GFN1-xTB (tight binding) predicts that Chevrel-phase Mo6InSe8 (space group R-3) (+2% biaxial strain in the (0001) plane) has a volume of 21 Å³ per atom.